Simulation summary

Compound  Space group  Case  Method  Remark  Result
HfNbC2  R-3m, #166  +2% isotropic strain within the (11-20) plane  r2SCAN  -  lattice parameter a 3.258 Å; lattice parameter c 16.13 Å; volumetric mass density 10.08 g/cc; average nearest-neighbor distance 2.278 Å; shortest bond length from C to its first coordination sphere 2.266 Å; maximum distance from C to its first-shell neighbors 2.343 Å
Mg3CdZn2Se6  P3m1, #156  -  PBEsol  doubtful  static dielectric constant κ 8.9
Ti2W  I4/mmm, #139  -3% isotropic strain within the (001) plane  SevenNet-0 (machine-learned potential)  without LO-TO splitting  maximum zone-center phonon frequency (no LO-TO splitting) 252 cm⁻¹
RuPt2Al4  R-3m  +1% uniaxial strain along [0001]  PET-OMAD-S (machine-learned potential)  -  lowest optical-branch frequency at the BZ center (negative for an imaginary mode) 96.15 cm⁻¹
BaNiGa2  R-3m, #166  -  vdW-DF3-opt2  -  mean density of states in a window of roughly ±0.2 eV centred on E_F 0.763 states/eV per atom; Fermi-surface average of v_F 4.311 10⁵ m/s
HgZn3S4  P-4m2  -  LDA  -  ΔH_f -0.74 eV atom⁻¹
SnCl3  R-3, #148  -  r2SCAN+D3(BJ)  without LO-TO splitting  maximum zone-center phonon frequency (no LO-TO splitting) 376 cm⁻¹
Cd5HgTe6  P31m  -  r2SCAN  -  volumetric mass density 5.987 g/cc; average nearest-neighbor distance 2.839 Å; lattice parameter a 8.024 Å; lattice parameter c 7.601 Å; average Te-site bond length (4 nearest neighbors) 2.841 Å
La2PdSi  Amm2, #38  -  SevenNet-0 (machine-learned potential)  -  K_0 62 GPa
ordered K0.5Rb1.5TlI3  C2, #5  -  r2SCAN  -  highest Gamma-point phonon wavenumber of the calculated cell 103.7 cm⁻¹; K2TlI3–Rb2TlI3 mixing energy (Immm endmembers as reference) 0.814 meV per atom
B7NAs6  R3, #146  -  PET-OMat-S+D3(BJ) (machine-learned potential)  -  ΔH_f -0.02 eV atom⁻¹
CoIr3Sb4Se4  R3, #146  -  r2SCAN  -  ΔH_f -0.47 eV atom⁻¹
SnSi6C  P-42m, #111  +2.4% isotropic strain within the (001) plane  BLYP  -  volume 20.5 Å³/atom
L12 Pt3Sn  -  +1% isotropic strain within the (001) plane  PBEsol  -  lowest optical-branch frequency at the BZ center (negative for an imaginary mode) 83.77 cm⁻¹
Ni5PTe2  I4/mmm, #139  -  HISS  -  theoretical bandgap energy 0.00 eV
Cs2Na2OAt2  I4/mmm, #139  -  LDA  -  ΔH_f -1.36 eV atom⁻¹
PtZr2S3Se3  P3m1, #156  -  GLLB-SC  -  effective mass of electrons 0.62 m_0
AlSiP  R3m, #160  +2.25% equibiaxial strain in (11-20), other strain components zero  HSE06  -  theoretical bandgap energy 1.66 eV
Ag2HgSnS2Se2  Fmm2, #42  -  PET-OMat-S (machine-learned potential)  -  volume 27.2 Å³/atom
LuScCCl2  P2/m  -  rVV10  doubtful: it relaxed to a cell whose proportions differ from the given one's by over 8%  effective mass of electrons 0.56 m_0
Na2PoI6  I4/m, #87  -  MVS  -  effective mass of electrons 0.66 m_0
elpasolite Cs2KScCl6  -  -  HSE06  -  theoretical direct gap E_g,dir 5.724 eV
GaSbSSe3  P1, #1  -  PET-OMat-S+D3(BJ) (machine-learned potential)  without LO-TO splitting  maximum zone-center phonon frequency (no LO-TO splitting) 339 cm⁻¹
Pd5Pb  R32, #155  -  PET-OMat-S (machine-learned potential)  -  single-crystal elastic constant C44 24.82 GPa; Hill-averaged Poisson ratio 0.399; polycrystalline P-wave velocity 3.772 km s⁻¹; transverse sound velocity v_t of the polycrystalline aggregate 1.546 km s⁻¹; θ_D from elastic constants 204.0 K
Fe2Pd3Cu  P4/mmm  -  PBEsol  without LO-TO splitting  maximum zone-center phonon frequency (no LO-TO splitting) 256 cm⁻¹
ordered GeS0.5Se0.25Te0.25  P4mm, #99  -  SevenNet-0 (machine-learned potential)  -  ΔH_f -0.15 eV atom⁻¹
ordered Cu3Se0.5S1.5  R3, #146  -  vdW-DF3-opt2  -  mean density of states in a window of roughly ±0.4 eV centred on E_F 0.706 states/eV per atom; Cu3S2–Cu3Se2 mixing energy (R32 endmembers as reference) 3.092 meV per atom
RuAu3  Cmmm, #65  using the RuRh3 cell parameters  HSE06  without LO-TO splitting  maximum zone-center phonon frequency (no LO-TO splitting) 302 cm⁻¹
AgCu2PS4  Pmn21, #31  -  r2SCAN0  -  theoretical bandgap energy 3.47 eV
Ba3Pd3Zn3Ga2Si  Cm, #8  -  WC  doubtful: it includes the strain energy of another functional's geometry  BaPdZnGa–BaPdZnSi mixing energy (R3m endmembers as reference) 3.374 meV per atom
Hg2Zn4S5Se  R3m, #160  +2% equibiaxial strain in (0001), other strain components zero  HSE06  -  average nearest-neighbor distance 2.408 Å; shortest bond length from Se to its first coordination sphere 2.486 Å; maximum distance from Se to its first-shell neighbors 2.661 Å
Ga2PN  Cm  -  r2SCAN  -  volume 15.5 Å³/atom